First-principles data

rhombohedral LaLuIn₂O₆ (R32, #155) / r²SCAN (remark: without LO-TO splitting) / highest-frequency Γ mode without LO–TO splitting 652 1/cm
Si2GeSn (P-4m2), -2% biaxial strain in the (001) plane / PET-MAD-S 1.6 (machine-learned potential) / cell volume per atom 23.8 A^3/atom